Computed values

crystal & symmetry & case & theory & remark & result \\
\hline
Fe1 O1 Pd1 Te1 & P4/nmm & (101) face, thickness t = 7.0 Å & DFT-HSE06 & - & net magnetization 1.05 μ_B/atom \\
C1 Cr2 N3 W2 & P$\bar{6}$m2 & molybdenum substitutional on tungsten (Mo$_{\mathrm{W}}$), doped with 5.56% molybdenum & DFT-HSE06 & - & DOS within ~0.4 eV of E$_{F}$ 0.404 states/eV per atom \\
CaPtAl4 & Cmcm & (110) surface, 12.1 Å film & PET-OMAD-S (machine-learned potential) & - & surface formation energy 1.21 J/m^2 \\
Ti3MoC3 & Cmcm & (001) surface, 10.7 Å film & DFT (LDA) & - & DOS within ~0.2 eV of E$_{F}$ 0.349 states/eV per atom \\
Al2 Co4 Sc1 Zr1 & P4/mmm & - & MACE-MPA-0 (machine-learned potential) & - & transverse elastic wave velocity in the polycrystal 3.185 km s⁻¹; Debye characteristic temperature from elastic data 443.6 K \\
Co1 Ni3 Sc4 & P4/mmm & - & DFT-PBEsol & - & cell volume per atom 15.1 Å³/atom \\
Al3 Nb1 Pd2 & P4/mmm & - & DFT-PBEsol & without LO-TO splitting & highest optical phonon frequency at Γ 335 cm-1 \\
Al2 Ta1 & Pnma & neutral oxygen interstitial (O$_{\mathrm{i}}$), 24-site supercell & r2SCAN+D3(BJ)-ATM & - & DOS within ~0.4 eV of E$_{F}$ 0.356 states/eV per atom \\
Cu5 Pt3 & R$\bar{3}$m & gallium substitutional on platinum (Ga$_{\mathrm{Pt}}$), 1 of 12 replaced & DFT-HSE06 & - & DOS within ~0.4 eV of E$_{F}$ 0.311 states/eV per atom \\
Al2 Ga1 N7 Sc4 & Cm & titanium substitutional on scandium (Ti$_{\mathrm{Sc}}$) (site 3 of 4), 1 of 12 replaced & DFT-HSE06 & doubtful: it includes the strain energy of another functional's geometry & substitution energy 0.86 eV \\
BaRhGe3 & I4mm & (100) surface, 6.8 Å film & r2SCAN+D3(BJ)-ATM & - & DOS within ~0.2 eV of E$_{F}$ 0.492 states/eV per atom \\
Fe1 La2 Li1 O6 & R$\bar{3}$ & indium substitutional on iron (In$_{\mathrm{Fe}}$), 1 of 4 replaced & PBEsol+SOC & not the ground state & cell spin magnetic moment 6.985 μ_B; largest atomic spin magnetic moment 2.284 μ_B; highest atom-resolved orbital moment m$_{L}$ in absolute value 0.005 μ_B \\
Hf3 Pd3 Zn2 & P6$_{3}$/mcm & nickel substitutional on zinc (Ni$_{\mathrm{Zn}}$), 1 of 8 replaced & DFT-r2SCAN & doubtful: the average over energy may be far from the value at the Fermi level itself, and can even change the other way & DOS within ~0.4 eV of E$_{F}$ 0.640 states/eV per atom \\
Ag6 Cu1 & R$\bar{3}$ & - & DFT-HSE06 & doubtful: it includes the strain energy of another functional's geometry & ΔE$_{f}$ 0.04 eV/atom \\
Co1 Cu3 Ti4 & P4mm & magnesium substitutional on titanium (Mg$_{\mathrm{Ti}}$) (site 1 of 3), 1 of 16 replaced & BEEF-vdW & doubtful: it includes the strain energy of another functional's geometry & substitution energy 1.25 eV \\
Ag2Al3 & R-3m & neutral Xe interstitial, 35-atom cell, Al-rich & DFT-PBEsol & - & ΔE$_{f}$ 7.80 eV \\